Calculated properties

According to r2SCAN+rVV10//rev-vdW-DF2, solid Si5H8Cl4 (SMILES Cl[SiH2][Si]([SiH2]Cl)([SiH2]Cl)[SiH2]Cl) (molecular solid, I$\bar{4}$, 1 f.u. per primitive cell) (remark: the same calculation in rev-vdW-DF2 missed its lab check on differences between like compounds) has a static sublimation energy without vibrational contributions of 115.6 kJ/mol and a latent heat of sublimation at 298 K of 109.3 kJ/mol.
According to r2SCAN-D4//rev-vdW-DF2, solid Zr(C9H18NO)3(NMe2) (C9H18NO has SMILES CC(C)(C)N=C([O-])C(C)(C)C) (crystalline molecular solid, P21/c, 4 formula units per primitive unit cell, crystallographic disorder removed in the model) (remark: the same calculation in rev-vdW-DF2 missed its lab check on differences between like compounds) has a static sublimation energy without vibrational contributions of 134.0 kJ/mol, a molar enthalpy of sublimation at T = 298 K, taken as the electronic sublimation energy minus 2RT of 129.1 kJ/mol and a change in D4 dispersion energy on sublimation (static, gas minus crystal) of 101.1 kJ/mol.